Within GGA-PBE, ordered ZrSi0.5Ge0.5 (Immm) is found to have an energy of formation of -0.58 eV/atom.
Within PBE+D3(BJ), SnO (tin(II) oxide) (Pmn21) (biaxial ε∥ = +0.5%, (010) plane) is found to have an energy relative to the unstrained cell of 0.077 meV/atom and a mean in-plane stress, positive in tension of 0.352 GPa.
Within PBE+D3, a sheet of BiSb3S6 (remark: doubtful) is found to have an electron affinity of 3.86 eV.
Within r²SCAN, Al3As2Sb (I-4m2) (+2% biaxial strain in the (001) plane) is found to have a static permittivity of 11.1.
PbMgSeTe (P3m1) (lattice parameters set to PbCdSeTe values) was studied in WC, where its hole mass (harmonic mean over directions) equals 0.464 m_e.
Pt (platinum) was studied in rVV10, where its bulk modulus equals 226 GPa. Measurements on it find a bulk modulus of 278.3 GPa (300 K).
Ru2Rh (C2/c) (+1.2% uniaxial strain along [001]) was studied in PW91, where its density of states within about 0.2 eV of the Fermi level equals 0.895 states/eV per atom.
Within r²SCAN, Ru2RhNi (P3m1) (remark: doubtful: it includes the strain energy of another functional's geometry) is found to have an energy of formation of 0.07 eV/atom.
Within SevenNet-l3i5 (machine-learned potential), ThOs2B2 (Fddd) (biaxial ε∥ = +0.5%, (010) plane) (remark: without LO-TO splitting) is found to have a top optical phonon of 793 cm-1.
Ba3VF10 (Cmcm) was studied in r²SCAN, where its net moment equals 0.07 μB/atom.
Within GGA-PBEsol, Ag2CuSn (Pmn21) is found to have a longest distance from Cu to its first shell of neighbours of 2.945 Å.
Within GGA-PBE, MnAuAl4 (I422) (+1.5% uniaxial strain along [001], other dimensions held) is found to have a net moment of 0.36 μB/atom.